First-principles data

When SrSeO4 (space group P21/c) is calculated with r2SCAN, the Se–O nearest-neighbor distance is 1.64 Å and the Sr–O nearest-neighbor distance is 2.57 Å. When Hg4BeSe5 (space group I-4) is calculated with r2SCAN+rVV10, the Be–Se nearest-neighbor distance is 2.24 Å and the Hg–Se nearest-neighbor distance is 2.65 Å.